AsPS3 (P1) by r²SCAN+D4 → E_f -0.17 eV per atom
Ca3SiO (P6_3/mmc) by HSE06 → E_f -1.48 eV per atom
PdGeO3 (Pmma) by r²SCAN+rVV10 → E_f -1.21 eV per atom
LiTaRu2 (Fm-3m) by r²SCAN → E_f -0.21 eV per atom
KMgBi (P4/nmm) by HSE06 → E_f -0.59 eV per atom
TlInTe (R-3m) by r²SCAN+rVV10 → E_f -0.28 eV per atom
NbMoO5(OH) (Pc) by r²SCANh → E_f -2.20 eV per atom
ordered Hf0.5Ti0.5Si (Amm2) by r²SCAN → E_f -0.80 eV per atom
C14 CaAl2 (P63/mmc) by r²SCAN → E_f -0.35 eV per atom [observed: CaAl2 (Fd-3m): formation enthalpy = -100 kJ/mol, or -0.346 eV/atom]
In3SbTe3 (R3m) by r²SCAN+rVV10 → E_f -0.36 eV per atom
LiGa2SbSe2 (I-4m2) by r²SCAN+rVV10 → E_f -0.70 eV per atom
AcTe2Se (Cmcm), NSP calculation by r²SCAN+rVV10 → E_f -1.47 eV per atom
Ni2BeSi2 (P-3m1) by r²SCAN → E_f -0.47 eV per atom
Cs2NaSc3Hf2S10 (Cm) by r²SCAN+rVV10 → E_f -1.96 eV per atom
Sb2Se2S (P2_1/m) by r²SCAN → E_f -0.27 eV per atom
Ba4PtP2 (P4/mmm) by GGA-PBEsol → E_f -0.88 eV per atom
ordered Na0.5Li0.5TeO3 (R3) by r²SCAN → E_f -1.35 eV per atom
Ag2O3 (Fdd2), no spin by r²SCAN+D4 → E_f -0.08 eV per atom [observed: Ag2O3 (Fdd2): formation enthalpy = 33.9 kJ/mol (298 K)]
tristrontium diphosphide (Sr3P2) (P-3m1) by r²SCAN → E_f -1.25 eV per atom [observed: Sr3P2 (phase not stated): formation enthalpy = -152 kcal/mol (298 K)]
PrMoC2 (Pnma) by r²SCAN → E_f -0.19 eV per atom
AcPd3H (Pm-3m) by r²SCAN → E_f -0.52 eV per atom
ordered Na0.5Li0.5SiC2 (P3m1) by r²SCAN → E_f 0.31 eV per atom
Ac3InN (Pm-3m) by GGA-PBEsol → E_f -0.75 eV per atom
K2LiAuS2 (Cccm) by r²SCAN+rVV10 → E_f -1.13 eV per atom
Cs3BiO4 (Pmmn) by r²SCAN+rVV10 → E_f -1.44 eV per atom
NaLi2PS4 (Pna2_1) by r²SCAN → E_f -1.06 eV per atom
tetradymite-type Bi2TeSe2 (R-3m) by GGA-PBE → E_f -0.31 eV per atom [observed: formation enthalpy = -128 kJ/mol]
CdGa3Sb4 (P-43m) by r²SCAN → E_f -0.14 eV per atom
PdPtCuGa (P4/nmm) by GGA-PBEsol → E_f -0.45 eV per atom
CaHSeI (P3m1) by r²SCAN+rVV10 → E_f -1.24 eV per atom
AlHfF7 (P2_1) by r²SCAN → E_f -3.97 eV per atom
Ra2BaF6 (P-3m1) by r²SCAN → E_f -4.11 eV per atom